First-principles data

| Formula | Case | Method | Remark | Result |
|---|---|---|---|---|
| 4H-SiC | Mo interstitial, 4H polytype, neutral, averaged over directions | PBEsol (partly with r2SCAN force constants) + T-matrix and Boltzmann transport | the same calculation in r2SCAN missed its lab check; from a small supercell, whose images affect the defect strongly; the force constants are rough | lattice thermal conductivity at 300 K (1e17 defects/cm³) 423 W/(m K); lattice thermal conductivity at 300 K (1e18 defects/cm³) 406 W/(m K); lattice thermal conductivity at 300 K (1e19 defects/cm³) 307 W/(m K); lattice thermal conductivity at 300 K (1e20 defects/cm³) 141 W/(m K) |
| AlN | Sc dopant on an Al site, neutral, averaged over directions | HSE06 (partly with r2SCAN force constants) + T-matrix and Boltzmann transport | the same calculation in r2SCAN missed its lab check | lattice thermal conductivity at 300 K (1e17 defects/cm³) 340 W/(m K); lattice thermal conductivity at 300 K (1e18 defects/cm³) 335 W/(m K); lattice thermal conductivity at 300 K (1e19 defects/cm³) 304 W/(m K); lattice thermal conductivity at 300 K (1e20 defects/cm³) 200 W/(m K); lattice thermal conductivity at 300 K (1e21 defects/cm³) 84.6 W/(m K) |